Calculated properties

formula  symmetry  case  theory  DFT-RPBE adsorption energy Ead of molecularly adsorbed H2 [eV]
Zr5CuSb3  P63/mcm  (10-10) surface  RPBE  -0.14
orthorhombic FeGa5Rh6  Cmmm, orthorhombic  (010) surface  RPBE  -0.20
tetragonal Mn7N2Zn  P4/mmm, tetragonal  (001) surface  RPBE  -0.16
orthorhombic Ge3Y  Cmcm, orthorhombic  (131) surface  RPBE  -0.08
In2W3O12  Pbcn  (100) surface  RPBE  -0.06